Calculated properties

compound	symmetry	case	method	remark	result
amorphous In-Ga oxide (In:Ga = 2:1)	-	In atom (bonded to 6 O; 3.07 Å from the defect) at interstitial H (charge -1; as a hydroxyl; nearest metals In at 2.4 Å, In at 2.6 Å, In at 2.7 Å, In at 2.8 Å and Ga at 3.1 Å)	LAK on r²SCAN geometries	such values missed their lab check, which had only other elements; a learned potential made the glass; metals trap two of the electrons, and in HSE06 such forms are almost never as stable as charge +1	¹¹⁵In quadrupolar coupling constant C_Q -202 MHz
chlorinated α-Al2O3(0001), with 5.1 terminal Cl and 5.1 bridging OH per nm²	-	surface O atom (bonded to H and 3 Al; 2.6 Å below the surface's top heavy atom; one of 7 alike)	r²SCAN ΔSCF on r²SCAN+rVV10 geometries	its lab check passed, but had no case like this	O 1s BE (vs. E_vac, one-point calibration to experiment) 540.58 eV; O 1s binding energy shift relative to the substrate peak 2.45 eV; initial-state contribution to the O 1s core-level shift relative to the substrate peak 1.94 eV; final-state component of the O 1s CLS (referenced to the substrate line) 0.51 eV
gas-phase reaction Hf(N(CH3)2)3Cp + Si(NH2)4 → Hf(NHSi(NH2)3)(N(CH3)2)2Cp + HN(CH3)2	-	second reactant: a molecular model of an amino group; surface modeled: silicon nitride	ωB97X-D3(BJ)	the new group bends back onto the metal, which a surface may not allow	interatomic distance R(Hf-N) of the newly created bond in the first product 2.14 Å; Mayer bond index for the Hf-N bond formed in the first product 0.87; Hf Hirshfeld charge (first product) 0.61 e
the reaction SiBr3I* → SiBr3* + I* on Si-terminated Mo3Si(110)	-	-	RPBE//rev-vdW-DF2	DFT didn't follow the whole path	transition-state energy relative to the gas-phase reactant 0.35 eV
AlIr	Pm3̄m, #221	freestanding 2.96 nm thick membrane with (110) surface orientation, made, 14 atomic layers, 300 K, current along [1-10]	PBEsol on rescaled r²SCAN geometries	not checked against measurements	ballistic conductance normalised to width 10.6 G₀/nm; Sharvin conductance per unit cross section G_Sh/A 0.279 ×10¹⁵ S/m²; ballistic conductance per unit area relative to bulk 0.868; fraction of bulk conductivity at the same constant scattering time 0.682
free-standing ZrO₂ slab (parent phase: tetragonal P42/nmc, orientation: (101), cation layers: 5)	-	indexed on a 3.6 × 3.6 × 5.2 Å cell, with 1 HCl taken up on each face per 45 Å² cell	r²SCAN+rVV10	not checked against measurements	surface stress f_xx (x along the 7.19 Å cell edge, tensile > 0) 2.83 N/m; diagonal component of the surface stress tensor perpendicular to the 7.19 Å lattice vector (tension taken as positive) 3.65 N/m; absolute shear surface stress along the 7.19 Å lattice vector 0.51 N/m
amorphous In-Ga-Zn-O (In:Ga:Zn = 1:1:4)	-	Zn atom (bonded to 4 O at 1.95 to 2.02 Å), defect-free, quenched sample 4	LAK on r²SCAN geometries	such values missed their lab check; a learned potential made the glass	C_Q(⁶⁷Zn) -19.8 MHz
SiO₂ on (001) silicon (model 3)	-	Si atom (bonded to 2 O at 1.63 to 1.64 Å and 2 Si at 2.28 to 2.33 Å; 1.8 Å from the defect's centre; 0.8 Å into the Si from the interface) at a regular Si-Si bond with added H (charge +1; 1.1 Å into the Si from the interface) in a stack	hybrid DFT (HSE06)	one small model of the interface; the named bond stays whole, and another breaks	q_IAO(Si) in the ground state 1.06 e
gas-phase dissociative ionization e⁻ + BCl(NMe2)2 → B(NMe2)2 + Cl⁺ + 2 e⁻	-	-	B2GP-PLYP-D3(BJ)//ωB97X-D3(BJ)	not checked against measurements	thermodynamic energy threshold E_thr at 0 K 18.04 eV
adsorbed layer of F atoms on Rh(211)	-	1.07 nm² cell	rev-vdW-DF2	-	electron work function at a surface coverage of 7.5 nm⁻² 7.06 eV; average QTAIM (Bader) charge per adsorbate at 7.5 nm⁻² -0.56 e; electron work function at a surface coverage of 9.4 nm⁻² 7.36 eV; average QTAIM (Bader) charge per adsorbate at 9.4 nm⁻² -0.54 e; electron work function at a surface coverage of 13.1 nm⁻² 7.21 eV; average QTAIM (Bader) charge per adsorbate at 13.1 nm⁻² -0.54 e
AlF3 adsorbed on W(110)	-	-	rev-vdW-DF2	-	vibrational zero-point energy change accompanying adsorption 0.01 eV; Bader charge on the adsorbate (net) -0.28 e; change in work function due to adsorption of one adsorbate per 1.14 nm² 0.59 eV; highest harmonic vibrational frequency of the adsorbate 825 cm⁻¹
parallel-plate capacitor of wurtzite-type Al₀.₆₇Sc₀.₃₃N(0001) with both Pt(111) plates grounded	-	8 cation planes thick, ordered alloy with zigzag chains of the rarer cation, fcc Pt strained to fit the film, abrupt single-domain model, with Mg in place of all the outermost cations at its top interface, polarized away from the top interface, planes counted from the interface that the polarization points away from	r²SCAN+rVV10	not checked against measurements	plane-resolved DOS at E = E_F in cation plane no. 1 0.015 per eV per cation; plane-resolved DOS at E = E_F in cation plane no. 2 0.0016 per eV per cation; plane-resolved DOS at E = E_F in cation plane no. 3 0.00037 per eV per cation; plane-resolved DOS at E = E_F in cation plane no. 4 9.8e-05 per eV per cation; plane-resolved DOS at E = E_F in cation plane no. 5 0.00033 per eV per cation; plane-resolved DOS at E = E_F in cation plane no. 6 0.00074 per eV per cation
(2×2)-O_fcc/Ir(111) at θ_O = 0.25	-	surface Ir atom (bonded to 9 Ir, and to C of the adsorbate; 1.2 Å below the adsorbate-free surface's top heavy atom; one of 2 alike) beside reacted GaMe3 (split into CH3Ga (on Ir) and 2 × CH3 (on Ir)), coverage 0.98 per nm²	PBEsol ΔSCF on r²SCAN+rVV10 geometries	its lab check passed, but had no case like this; other products may be lower	Ir 4f7/2 core-level binding energy (CLBE, Fermi-level reference, aligned to one measured peak) 60.39 eV; Ir 4f7/2 binding energy shift relative to the substrate peak -0.42 eV
uncovered Ru(0001) compared with a SiOCH surrogate, methylated amorphous SiO₂ carrying 2.8 Si-bound CH₃ and 1.4 OH per nm²	-	initial uptake of tricarbonyl(trimethylenemethane)ruthenium after the inhibitor 1-hexyne (100 Pa; a full layer wherever it stays), precursor at 10 Pa	transition-state theory on optB88-vdW//r²SCAN+rVV10 (no better than guessing on published processes)	r2SCAN+rVV10 missed its lab check on sticking probabilities; first steps on ideal surfaces, not a film's selectivity; one patch of a glass that a learned potential made; the slab may have a lower form; this approach missed its lab check on selectivity; uptake on Ru(0001) may be too low; uptake on SiOCH may be too low	log10 of the Ru(0001)/SiOCH uptake rate ratio at 150 °C -84.4
Ta	Im3̄m, #229	interstitial Co diffusion	optB86b-vdW on r²SCAN geometries	the same calculation in r2SCAN missed its lab check	energy of the highest transition state relative to the substitutional impurity 2.53 eV
the reaction 1/2 [NiCl2]2(g) + 8 SiH2Cl2(g) → NiSi2(s) + 6 SiHCl3(g) + 5 H2(g)	-	-	RPBE//rev-vdW-DF2	this method missed its lab check, putting depositions too far uphill	electronic reaction energy ΔE_r -3.04 eV; ΔG_rxn (200 °C, each gas at 1 bar) -3.87 eV; ΔG_rxn (300 °C, each gas at 1 bar) -4.00 eV; ΔG_rxn (400 °C, each gas at 1 bar) -4.15 eV